PET-OMAD-S (machine-learned potential) run on YRu [R-3m] (remark: without LO-TO splitting) finished: top optical phonon = 199 cm⁻¹